[r2SCAN] Y2Co6Al3B in P-6m2, on the lattice of Y2Ir6Al3B: DOS within ~0.4 eV of EF = 0.542 states/eV per atom, spin polarization P close to the Fermi level = 0.00 %, largest local spin magnetic moment μ_spin = 1.567 Bohr magnetons
[PBEsol] Fe3Au5 in P2/m, on the lattice of Fe3Ir5 (remark: doubtful: the cells may be in different spin or electronic states, so their differences needn't come from the stated change): DOS within ~0.4 eV of EF = 0.874 states/eV per atom, largest local spin magnetic moment μ_spin = 2.684 Bohr magnetons
[HSE06] YSiGe in P6/mmm, No. 191: DOS within ~0.4 eV of EF = 0.460 states/eV per atom
[r2SCAN] V10NbW in P2/m: DOS within ~0.4 eV of EF = 1.436 states/eV per atom, E − E(C2/m ordering) = -1.976 meV/atom
[PBEsol] SrMoO3 in Imma, -0.8% biaxial strain in the (001) plane: DOS within ~0.4 eV of EF = 0.367 states/eV per atom, ΔE vs. the undeformed cell = 1.408 meV/atom, mean in-plane stress σ∥ (positive = tensile) = -2.280 GPa
[r2SCAN] WRh in Pmma, No. 51: DOS within ~0.4 eV of EF = 0.550 states/eV per atom, polycrystalline shear modulus in the Voigt-Reuss-Hill approximation = 161.2 GPa, aggregate Young's modulus Y (VRH) = 413.4 GPa, Voigt-Reuss-Hill Poisson ratio ν_VRH = 0.282, speed of sound (longitudinal, polycrystalline) = 5.712 km/s, S-wave velocity of the polycrystalline material = 3.146 km/s
[LDA] Rh₂ZnPdBi₈ in I4/mmm, No. 139: DOS within ~0.4 eV of EF = 0.366 states/eV per atom
[PBEsol+SOC] Rh₅Co₇ in P3m1, No. 156: DOS within ~0.4 eV of EF = 1.229 states/eV per atom, largest local spin magnetic moment μ_spin = 1.862 Bohr magnetons, maximum magnitude of the site-projected orbital moment = 0.091 Bohr magnetons
[optB88-vdW] VS₃ in P1̄, No. 2, strained +4.5% in shear between [100] and [010]: DOS within ~0.4 eV of EF = 0.310 states/eV per atom, largest local spin magnetic moment μ_spin = 1.041 Bohr magnetons
[WC] ordered Pt₃Al₀.₅In₀.₅ in I4/mmm, No. 139: DOS within ~0.4 eV of EF = 0.639 states/eV per atom
[HISS] Au₇AgPdSn₃ in Imm2, No. 44: DOS within ~0.4 eV of EF = 0.217 states/eV per atom
[r2SCAN] VPd5Te in P4/mmm: DOS within ~0.4 eV of EF = 0.715 states/eV per atom, largest local spin magnetic moment μ_spin = 1.952 Bohr magnetons
[HSE06] Hf₂NbVN₄ in Cm, No. 8: DOS within ~0.4 eV of EF = 0.176 states/eV per atom
[MS-PBEl] CrPt₅ in Pm, No. 6, +1.2% uniaxial deformation along [010]: DOS within ~0.4 eV of EF = 1.084 states/eV per atom, largest local spin magnetic moment μ_spin = 2.869 Bohr magnetons
[optB88-vdW] Mg₅MnPt₆ in Immm, No. 71 (remark: not the ground state): DOS within ~0.4 eV of EF = 0.257 states/eV per atom, spin polarization P close to the Fermi level = -8.37 %, largest local spin magnetic moment μ_spin = 3.805 Bohr magnetons
[PBEsol] Ba₄CuAgO₈ in Cmmm, No. 65: DOS within ~0.4 eV of EF = 0.637 states/eV per atom
[PBEsol] AgCuHgGeSe4 in Ama2: DOS within ~0.4 eV of EF = 0.392 states/eV per atom
[LDA] Ti4CoNi3Si4 in Pm, -3% uniaxial strain along [010]: DOS within ~0.4 eV of EF = 0.639 states/eV per atom
[BEEF-vdW] C₂₀H₂₀F₆O₄PS₁₂ in P1̄, No. 2: DOS within ~0.4 eV of EF = 0.076 states/eV per atom
[PBEsol] WCr₁₀ in C2/m, No. 12, -0.5% biaxial strain parallel to (010): DOS within ~0.4 eV of EF = 0.760 states/eV per atom, ΔE vs. the undeformed cell = 1.055 meV/atom, mean in-plane stress σ∥ (positive = tensile) = -3.022 GPa
[rVV10] Ta4WSe10 in R3m: DOS within ~0.4 eV of EF = 0.562 states/eV per atom
[r2SCAN] HfTiIr₄Zn₂ in I4̄m2, No. 119, +1.6% biaxial strain parallel to (001): DOS within ~0.4 eV of EF = 0.367 states/eV per atom, ΔE vs. the undeformed cell = 5.437 meV/atom, mean in-plane stress σ∥ (positive = tensile) = 3.991 GPa
[BEEF-vdW] Rh3Ni3Cu2Al8 in P4/mmm: DOS within ~0.4 eV of EF = 0.397 states/eV per atom
[HSE06] Ti₄MoWSe₂Te₁₀ in Cm, No. 8, -1% uniaxial deformation along [010]: DOS within ~0.4 eV of EF = 0.492 states/eV per atom
[r2SCAN] Sc₆IrTeSe in P6̄2c, No. 190: DOS within ~0.4 eV of EF = 0.952 states/eV per atom
[HSE06] NbSTe in Cm, No. 8, pressure: 1.5 GPa (remark: doubtful: the average over energy may be far from the value at the Fermi level itself, and can even change the other way): DOS within ~0.4 eV of EF = 0.454 states/eV per atom
[r2SCAN] VCuCd₂ in P4/mmm, No. 123: DOS within ~0.4 eV of EF = 0.478 states/eV per atom, largest local spin magnetic moment μ_spin = 2.728 Bohr magnetons
[r2SCAN] Pu₃Sn in P4mm, No. 99: DOS within ~0.4 eV of EF = 1.673 states/eV per atom, largest local spin magnetic moment μ_spin = 5.529 Bohr magnetons
[PBEsol] La₄AgSe₇ in C2/m, No. 12: DOS within ~0.4 eV of EF = 0.083 states/eV per atom
[r2SCAN] Au4S3 in I41/amd, on the lattice of Cu4S3: DOS within ~0.4 eV of EF = 0.392 states/eV per atom
[HSEsol] Ta₃VC₂P₂ in P3̄m1, No. 164: DOS within ~0.4 eV of EF = 0.274 states/eV per atom
[PBEsol+D3(BJ)] In₂GaAs₃ in C2/m, No. 12, pressure: 4 GPa: DOS within ~0.4 eV of EF = 0.292 states/eV per atom